First-principles data

a Ge dangling bond (backed by two Ge and one O) near the interface of GeO2 on Ge(001) (0.9 Å into the Ge from interface 1, total charge 0, reaction: Ge• + HF → Ge-F + H) was studied in r2SCAN+rVV10 (remark: one path at one site in one model; an end point may not be fully relaxed; the path dips below its end; not checked against measurements), where its final-state energy on the reaction path, measured from the unreacted neutral dangling bond and isolated HF equals 1.08 eV.